Computed values

Within r2SCAN meta-GGA, FeCaSi₂ (P2₁/m) is found to have a Fe 3d PDOS per atom integrated over occupied states of 7.0, an occupied Fe 3d band center relative to the Fermi level of -2.30 eV, a Si 3p PDOS per atom integrated over occupied states of 3.3 and an occupied Si 3p band center relative to the Fermi level of -3.41 eV.
Pu₂CoCdO₈ (Cmmm) was studied in r2SCAN+U, where its Pu 5f PDOS per atom integrated over occupied states equals 4.7, its centroid of the occupied Pu 5f PDOS (E_VBM = 0) equals -2.04 eV, its O 2p PDOS per atom integrated over occupied states equals 4.6 and its centroid of the occupied O 2p PDOS (E_VBM = 0) equals -2.85 eV.